r2SCAN+rVV10 predicts that Br6IrPb [C2/m, #12] has a plasma frequency of 1.40 eV, a rms Fermi velocity of 2.23 ×10⁵ m/s, a resistivity times mean free path of 59.2 ×10⁻¹⁶ Ω m², a lowest plasma frequency of 0.59 eV, a highest plasma frequency of 2.14 eV and a resistivity times mean free path along best axis of 26.8 ×10⁻¹⁶ Ω m².
DFT (r2SCAN) gives Er5Ge3C [P63/mcm] a plasma frequency of 2.01 eV, a rms Fermi velocity of 2.20 ×10⁵ m/s, a resistivity times mean free path of 29.5 ×10⁻¹⁶ Ω m², a lowest plasma frequency of 1.22 eV, a highest plasma frequency of 3.01 eV and a resistivity times mean free path along best axis of 14.2 ×10⁻¹⁶ Ω m².
DFT (r2SCAN) gives MgPdRhSc [F-43m, #216] a plasma frequency of 4.24 eV, a rms Fermi velocity of 4.68 ×10⁵ m/s and a resistivity times mean free path of 14.2 ×10⁻¹⁶ Ω m².
DFT (r2SCAN) gives IrMgO6Pb2 [P2_1/c, #14] a plasma frequency of 0.71 eV, a rms Fermi velocity of 2.06 ×10⁵ m/s, a resistivity times mean free path of 206 ×10⁻¹⁶ Ω m², a lowest plasma frequency of 0.50 eV, a highest plasma frequency of 0.85 eV and a resistivity times mean free path along best axis of 158 ×10⁻¹⁶ Ω m².
DFT (r2SCAN) predicts that BaNiZn2 [Cmcm] has a plasma frequency of 4.07 eV, a rms Fermi velocity of 4.97 ×10⁵ m/s, a resistivity times mean free path of 16.2 ×10⁻¹⁶ Ω m², a lowest plasma frequency of 2.65 eV, a highest plasma frequency of 4.81 eV and a resistivity times mean free path along best axis of 11.4 ×10⁻¹⁶ Ω m².
DFT (r2SCAN) predicts that PdPtAuZn [P4mm] has a plasma frequency of 6.91 eV, a rms Fermi velocity of 9.52 ×10⁵ m/s, a resistivity times mean free path of 10.2 ×10⁻¹⁶ Ω m², a lowest plasma frequency of 6.82 eV, a highest plasma frequency of 6.96 eV and a resistivity times mean free path along best axis of 9.90 ×10⁻¹⁶ Ω m².
DFT (r2SCAN) gives AlRh2Sc [P4/mmm, #123] a plasma frequency of 3.03 eV, a rms Fermi velocity of 6.01 ×10⁵ m/s, a resistivity times mean free path of 34.3 ×10⁻¹⁶ Ω m², a lowest plasma frequency of 2.54 eV, a highest plasma frequency of 3.83 eV and a resistivity times mean free path along best axis of 24.4 ×10⁻¹⁶ Ω m².
DFT (r2SCAN) predicts that CrNbRuTa [F-43m, #216] has a plasma frequency of 3.95 eV, a rms Fermi velocity of 5.33 ×10⁵ m/s and a resistivity times mean free path of 18.3 ×10⁻¹⁶ Ω m².